{"formula": "bare α-Al2O3(0001)", "case": "C atom (bonded to 2 H, N and C; 2.9 Å above the adsorbate-free surface's top heavy atom; one of 4 alike) of intact adsorbed Ta(NtBu)(NEt2)3, coverage 0.73 per nm²", "xc": "r²SCAN+rVV10", "remark": "partly dissociated, with a bond stretched by over 18%", "bond length C-H [Å]": 1.09, "bond length C-N [Å]": 1.48, "bond length C-C [Å]": 1.53}
{"formula": "fluorinated m-HfO2(-111) at a coverage of 18.3 F atoms nm⁻²", "case": "C atom (bonded to 3 H and C; one of 6 alike) of intact adsorbed SiH2(NHtBu)2, adsorption density 0.76 nm⁻²", "xc": "r²SCAN+rVV10", "remark": "the surface is metastable, as it has a lower form; a bond of the surface opens", "bond length C-H [Å]": 1.09, "bond length C-C [Å]": 1.53, "height above the adsorbate-free surface's top heavy atom [Å]": 2.0}